Simulation summary

Crystal; Space group; Case; Method; Result
CsTlI2; P-3m1; -; DFT (PBEsol); "m_h* (harmonic average over directions) 1.090 mₑ; modulus of rigidity (Hill average) 4.86 GPa; modulus of elasticity (Hill average) 12.97 GPa; single-crystal elastic constant C11 16.00 GPa; single-crystal elastic constant C12 11.19 GPa"
Ge3Si3N8; R3; +1.6% biaxial strain in the (0001) plane; DFT-LDA; "m_h* (harmonic average over directions) 1.334 mₑ; mean in-plane stress σ_∥ (positive = tensile) 8.218 GPa"